Simulation summary

compound; symmetry; system; functional; remark; isotropic ³¹P hyperfine coupling constant [MHz]; ³¹P anisotropic hyperfine coupling constant b (A∥ = a + 2b) [MHz]
zinc-blende gallium monophosphide; F-43m, cubic; Pt dopant on a Ga site (Pt_Ga), charge +1, spin 1, about Cs symmetry, nucleus: P with 4 Ga at 2.36 to 2.37 Å, 5.93 Å from the atom with the most spin, mean of 3 alike; DD-PBE0 on HSE06 geometries; "the ground state is unsure; the isotropic part lacks core polarization"; 20.6; 4.78